First-principles data

Ta3N5 (Cmcm), Rh on Ta's site, on the 8f site with 6 N neighbours at a mean 2.09 Å; HSE06 (remark: less sure for a partly filled d or f shell; a charge may not be stable; an unsure finite-size correction); ε(5+/4+) − Ev 0.19 eV; Ec − ε(5+/4+) 2.08 eV
baddeleyite-type HfO2, Ca_Hf-Ti_Hf, lowest-energy configuration for each charge state; HSE06 (remark: the pair may not be bound; its two charges lie on unlike sites or axes; not checked against measurements); ε(2-/3-) − Ev 4.38 eV; shift per unit pressure of the (-2/-3) defect level measured from the valence band edge, ET − EV 23 meV/GPa; pressure coefficient of EC − ε(-2/-3) -22 meV/GPa
diamond cubic Si (Fd-3m), Ga on Si's site next to interstitial Cr, net spin 4 μB at charge +1 and 5 μB at charge 0; HSE06; ε(1+/0) − Ev 0.27 eV; donor ionization energy (1+/0) 0.87 eV
monoclinic Al7BN8 (Cm, No. 8), Pt_i, atomically ordered alloy; HSE06 (remark: a lower state may be missing; spin-orbit coupling matters here, and is left out; less sure for a partly filled d or f shell; the host's gap may be too narrow; this method missed its lab check); ε(4+/2+) − Ev 0.51 eV; Ec − ε(4+/2+) 4.53 eV; ε(2+/1+) − Ev 0.78 eV; Ec − ε(2+/1+) 4.27 eV; ε(1+/0) − Ev 1.34 eV; donor ionization energy (1+/0) 3.71 eV
tetragonal perovskite BaTiO3, K_Ba; r2SCAN with HSE06 band edges (remark: the perfect host is probably unstable at 0 K; the host's gap is unsure; the carriers probably lie mostly on the host's atoms; this method missed its lab check); ε(1+/1-) − Ev 0.30 eV; Ec − ε(1+/1-) 3.00 eV
baddeleyite (ZrO2), Ca_Zr-Nb_Zr, lowest-energy configuration for each charge state; DD-r2SCAN (remark: the pair may not be bound; not checked against measurements); ε(2-/3-) − Ev 5.26 eV; shift per unit pressure of the (-2/-3) defect level measured from the valence band edge, ET − EV 37 meV/GPa; pressure coefficient of EC − ε(-2/-3) -35 meV/GPa
hexagonal La2O3 (P-3m1, No. 164), Ti_La, total magnetization (μB): 1 for q = 0, 0 for q = -1, metastable minimum for q = -1; DD-r2SCAN (remark: a lower electronic state was found; the host itself traps this carrier about as well); acceptor ionization energy (0/1-) 5.54 eV; Ec − ε(0/1-) 0.49 eV
4H-SiC, H_i-O_i, total magnetization (μB): 1 for q = 0, 0 for q = -1, metastable minimum for q = -1; HISS (remark: one charge is never the lowest (negative U); this method missed its lab check); acceptor ionization energy (0/1-) 3.52 eV; Ec − ε(0/1-) 0.16 eV
ZrSiO4 (I41/amd), interstitial Mo; DD-RSH-CAM (remark: a lower state may be missing; less sure for a partly filled d or f shell; a charge may not be stable; this method missed its lab check); ε(5+/4+) − Ev 2.87 eV; Ec − ε(5+/4+) 5.12 eV; ε(4+/3+) − Ev 2.97 eV; Ec − ε(4+/3+) 5.02 eV
Al_Sn in free-standing monolayer SnO; HSE06 (remark: such values missed their lab check); ε(1+/0) − Ev 2.61 eV; donor ionization energy (1+/0) 1.38 eV; ε(+1/0) − E_vac -3.49 eV
tetragonal ordered In0.5Al0.5P (P-4m2, No. 115), Pt_i; G0W0@r2SCAN + r2SCAN relaxation energies (remark: a lower state may be missing; spin-orbit coupling matters here, and is left out; less sure for a partly filled d or f shell; a charge may not be stable; not converged with the cell's size; not checked against measurements); ε(2+/1+) − Ev 0.10 eV
HfZrO4 (P21), Pt on Zr's site, an ordered alloy; r2SCAN with HSE06 band edges (remark: spin-orbit coupling matters here, and is left out; less sure for a partly filled d or f shell; the host's gap may be too narrow); ε(2-/4-) − Ev 3.98 eV; Ec − ε(2-/4-) 1.73 eV
zinc-blende ZnS, Pb_Zn, total spin moment of 0 μB in the +2 charge state and 1 μB in the +1 charge state; r2SCAN (remark: this method missed its lab check); ε(2+/1+) − Ev 0.12 eV; Ec − ε(2+/1+) 2.59 eV
substitutional Se on the S site in a freestanding puckered GeS monolayer; r2SCAN+rVV10 + spin-orbit coupling (remark: depends on the cell's size; such values missed their lab check); ε(1+/0) − Ev -0.99 eV; donor ionization energy (1+/0) 2.95 eV; ε(+1/0) − E_vac -6.33 eV
orthorhombic Sb2Se3 (Pnma), Sr on Sb's site, on the 4c site with 6 Se neighbours at a mean 2.95 Å; DD-RSH-CAM (remark: this method missed its lab check); ε(1+/1-) − Ev 0.33 eV; Ec − ε(1+/1-) 1.04 eV
beta-Si3N4 (P63/m, No. 176), Ge_Si-P_Si, total magnetization (μB): 1 for q = 0, 0 for q = -1, metastable minimum for q = 0; HISS (remark: one charge is never the lowest (negative U); it has rearranged away from the named sites; this method missed its lab check); acceptor ionization energy (0/1-) 3.43 eV; Ec − ε(0/1-) 3.20 eV